Formula  Space group  System  measured  Method  Remark  Result
monoclinic Pd₃NiSi₄ (palladium nickel silicide)  Pm, monoclinic  Ga atom occupying a Si lattice site (Ga_Si) (site 2 of 4), on 1 of 16 sublattice sites  -  MS1  -  electronic density of states near the Fermi level (within about 0.4 eV) 0.273 states/eV per atom
hexagonal Pt₃Al₂ intermetallic  P6₃/mmc, hexagonal  (0001)-oriented surface, thickness t = 6.5 Å  -  HSE12  doubtful: it includes the strain energy of another functional's geometry  γ_surf 1.12 J/m²
tetragonal CaCo₂Sn₂ intermetallic  I4/mmm, tetragonal  -  -  r2SCAN  -  V/N 19.8 A^3/atom
monoclinic Mg₃Au₂Zn₄ intermetallic  C2/m, monoclinic  Li atom occupying a Zn lattice site (Li_Zn) (next to 2 Au, 6 Mg and 2 Zn), on 1 of 16 sublattice sites  -  r2SCAN  -  substitution energy E_sub -0.18 eV
ilmenite-type MgSiO₃  -  Ru atom occupying a Si lattice site (Ru_Si), on 1 of 14 sublattice sites  undoped MgSiO3 (enstatite, Pbca): band gap = 8.8 eV (300 K, normal-incidence specular reflectance)  r2SCAN+D3(BJ)  -  computed largest E_g near the Fermi energy 2.417 eV; computed ε(lowest unoccupied) − ε(highest occupied) 0.914 eV
2H-InAs  -  Si atom occupying an As lattice site (Si_As), x_Si = 4.17%  -  r2SCAN  -  lattice parameter along the a axis 4.306 Å; cell parameter along the c axis 7.084 Å; average distance from the impurity site to the 4 nearest atoms 2.568 Å; atomic volume change ΔΩ/Ω_0 -0.205 %
tetragonal Zr₃Ti₂Ag intermetallic  P4/mmm, tetragonal  (110)-oriented surface, thickness t = 4.3 Å  -  HSE06  -  electron work function 3.88 eV
ScTeS  Cmcm  -  -  HSE06  -  electronic density of states near the Fermi level (within about 0.4 eV) 0.192 states/eV per atom
trigonal SrCuTeO₆  P312, trigonal  neutral interstitial O (Oᵢ), relative to the pure elements, supercell of 27 atoms  -  r2SCAN+D3(BJ)  -  ΔE_f 0.76 eV
monoclinic Y₂Sc₃InN₆ (yttrium scandium indium nitride)  P2/m, monoclinic  neutral N vacancy (V_N) (next to 1 In, 3 Sc and 2 Y), relative to the pure elements, supercell of 24 atoms  -  PBEsol  -  ΔE_f 2.75 eV
Zr₃C₂N  -  film, in (101̄0) orientation,, slab thickness ca. 8 Å, Miller indices {211} in the underlying cubic lattice, Si substitution at the outermost C positions  -  PBEsol  -  electronic density of states near the Fermi level (within about 0.2 eV) 0.537 states/eV per atom
GeBi2Te4  R-3m  Mg substituting for Bi, 1 in 8  -  rev-vdW-DF2  doubtful: it includes the strain energy of another functional's geometry  substitution energy E_sub -0.73 eV
Mn2Fe3Ni2  C2/m  -  -  SCAN+rVV10  not the ground state  magnetic moment 2.14 μ_B/atom
tetragonal MoRh₂Zn intermetallic  P4/mmm, tetragonal  (110)-oriented surface, thickness t = 3.9 Å  -  HSEsol  -  electronic density of states near the Fermi level (within about 0.2 eV) 0.660 states/eV per atom
MgCd3SSe3  Cm  -  -  r2SCAN  -  formation enthalpy -0.96 eV atom⁻¹
monoclinic ZnCd₂In₃P₃Se₃  Cm, monoclinic  -  -  r2SCAN  -  B_0 62 GPa
monoclinic HfZr₃SeTe₇  Pm, monoclinic  neutral Te vacancy (V_Te) (site 5 of 7), relative to the pure elements, supercell of 24 atoms  -  r2SCAN+D3(BJ)  -  ΔE_f 3.35 eV
tetragonal Y₅Ag₂In intermetallic  I4/mcm, tetragonal  neutral O interstitial defect (Oᵢ), supercell of 32 atoms  -  r2SCAN+D3(BJ)-ATM  -  electronic density of states near the Fermi level (within about 0.4 eV) 1.022 states/eV per atom
orthorhombic Ti₅WGe₂Si₂  Cmmm, orthorhombic  -  -  HSE06  -  electronic density of states near the Fermi level (within about 0.2 eV) 0.506 states/eV per atom
trigonal Nb₃V₄Sn₂ intermetallic  P3̄m1, trigonal  (112̄0)-oriented surface, thickness t = 9.0 Å  -  r2SCAN  -  electron work function 4.26 eV
tetragonal Ru₃Al₅ intermetallic  P4/mmm, tetragonal  -  -  PBEsol  -  V/N 13.5 A^3/atom
tetragonal TiTaNbRh intermetallic  P4mm, tetragonal  (110)-oriented surface, thickness t = 4.5 Å  -  PET-OMat-S (machine-learned potential)  -  γ_surf 2.02 J/m²
CoNiCuAl  F-43m  Ga substituting for Al, 1 in 8  -  PET-MAD-S 1.6 (machine-learned potential)  -  substitution energy E_sub 0.43 eV
monoclinic HfCl₂Br₂  P2/c, monoclinic  -  -  HSE06+D3(BJ)  -  V/N 28.9 A^3/atom
tetragonal TiMo₂Ga₂ intermetallic  P4/mbm, tetragonal  -  -  r2SCAN-L  doubtful: it includes the strain energy of another functional's geometry  formation enthalpy -0.23 eV atom⁻¹
orthorhombic Ti₂TaMoS₈ (titanium tantalum molybdenum sulfide)  Imm2, orthorhombic  neutral Ta on the Ti site (Ta_Ti), relative to the pure elements, supercell of 24 atoms  -  rev-vdW-DF2  doubtful: it includes the strain energy of another functional's geometry  ΔE_f 0.41 eV
monoclinic Cu₂HgSiTe₃S  Cm, monoclinic  -  -  vdW-DF2  -  formation enthalpy -0.15 eV atom⁻¹
trigonal K₃Nb₂BiO₉ (potassium niobium bismuth oxide)  P3̄m1, trigonal  N atom occupying an O lattice site (N_O) (next to 2 Nb), on 1 of 18 sublattice sites  -  PBEsol  doubtful  computed largest E_g near the Fermi energy 0.256 eV
tetragonal TiWCr₂N₂ (titanium tungsten chromium nitride)  P4mm, tetragonal  (110)-oriented surface, thickness t = 4.1 Å  -  r2SCAN+rVV10  -  γ_surf 2.42 J/m²
Pb5SnTe6  P2/m  S substituting for Te (site 2 of 4), 1 in 12  -  PET-OMat-S (machine-learned potential)  -  substitution energy E_sub -0.12 eV
Zr2NiSi2  C2/m  (010) surface, 7.7 Å film  -  PBEsol  -  γ_surf 2.53 J/m²
tetragonal CaBi intermetallic  P4/mmm, tetragonal  neutral interstitial Bi (Biᵢ), supercell of 32 atoms  -  PBEsol  -  electronic density of states near the Fermi level (within about 0.4 eV) 0.352 states/eV per atom